{"formula": "yttrium ruthenium antimonide Y6RuSb2", "sg": "P-62m", "case": "99Ru Mössbauer spectrum", "xc": "r2SCAN+rVV10", "ruthenium isomer shift referenced to metallic ruthenium [mm/s]": 0.17, "(V_xx − V_yy)/V_zz at the Ru site": 0.06}